DFT results

Q: What does DFT (r2SCAN) give for Ti2RuSi2 (P4/mbm)?
A: The average DOS within approximately ±0.4 eV of the Fermi level is 0.598 states/eV per atom.

Task: estimate the r²SCAN+rVV10+SOC result for LaIr2GeP (Cmme).
Answer: average DOS within approximately ±0.4 eV of the Fermi level 0.495 states/eV per atom

Q: What does GFN1-xTB (tight binding) give for a Hg_Cu center (site 2 of 2) in Cu2I3 (Cc) (1 in 12)?
A: The average DOS within approximately ±0.4 eV of the Fermi level is 1.736 states/eV per atom.

Q: What does N12 give for ordered Hf1.5Ti0.5CN (C2/m)?
A: The average DOS within approximately ±0.4 eV of the Fermi level is 0.279 states/eV per atom.